Crystal; Symmetry; Case; Method; Remark; Result; experimental value
zinc-blende GeSi; #216; -; PBEsol; -; bulk modulus 81 GPa; -
VFeSb; F-43m; -; PBEsol; -; "Poisson's ratio (Hill average) 0.340; longitudinal speed of sound in a polycrystal 5.709 km/s; transverse speed of sound in a polycrystal 2.811 km/s; elastic Debye temperature 376.0 K"; -
CdHg3Se4; P-43m; -; PBEsol; -; volume 28.8 Å³/atom; -
AlSc₂; #194; -; vdW-DF-cx; -; density of states within about 0.2 eV of the Fermi level 1.245 states/eV per atom; -
Hf2Pd; I4/mmm; +1% biaxial strain in the (001) plane; PBEsol; -; "resistivity times mean free path, ρλ (in the basal plane) 12.21 10⁻¹⁶ Ω m²; resistivity times mean free path, ρλ (along c) 12.73 10⁻¹⁶ Ω m²; energy relative to the unstrained cell 2.049 meV/atom; mean in-plane stress, positive in tension 1.827 GPa"; -
HfSiC2; P-4m2; +0.75% biaxial strain in the (001) plane; PBEsol; -; "shear modulus (Hill average) 42.63 GPa; Young's modulus (Hill average) 118.0 GPa; elastic constant C11 310.8 GPa; elastic constant C12 64.73 GPa; elastic constant C13 129.6 GPa; elastic constant C33 263.1 GPa"; -
fluorite-type PtSn₂; -; -; PBEsol; -; phonon-limited resistivity at 300 K 11.5 μΩ cm; -
TiW2; I4/mmm; -; r2SCAN+rVV10; -; formation energy -0.03 eV/atom; -
MoTiN2; P-6m2; -; MACE-MPA-0 (machine-learned potential); -; "elastic constant C44 103.6 GPa; Poisson's ratio (Hill average) 0.287; longitudinal speed of sound in a polycrystal 7.790 km/s; transverse speed of sound in a polycrystal 4.260 km/s; elastic Debye temperature 661.7 K"; -
rock-salt PbTe; Fm-3m; -; LDA; -; calculated band gap 0.56 eV; band gap 0.31 eV (rock salt, 300 K)
Ag₂CdY; #225; -; PBEsol; -; lowest optical phonon at the zone centre (negative if imaginary) 84.41 cm⁻¹; -
AlAsGa₂P₂; #119; -; PBEsol; -; static dielectric constant 12.8; -
ClI₇Li₈; #225; -; PBEsol; doubtful: the cell and its end members may not have kept one structure; energy of mixing from LiCl and LiI in the Fm-3m structure 23.36 meV/atom; -
Ag₂AuSn; #156; -; SevenNet-0 (machine-learned potential); -; lowest optical phonon at the zone centre (negative if imaginary) 34.41 cm⁻¹; -
zirconium(IV) carbide (ZrC); #225; keeping the TaC lattice; SCAN; -; density of states within about 0.2 eV of the Fermi level 0.122 states/eV per atom; -
Ba2ZnN2; I4/mmm; -; PBE+D4; -; mean electron effective mass 0.85 m_e; -